Computed values

[hybrid DFT (HSE06)] IrPtGe (F-43m, #216): electronic DOS in a window of about ±0.4 eV centered on the Fermi energy = 0.275 states/eV per atom
[DFT-PBEsol] D019 WIr3 (P6_3/mmc, #194), Nb at the W position, 1/6 substitution: electronic DOS in a window of about ±0.4 eV centered on the Fermi energy = 0.517 states/eV per atom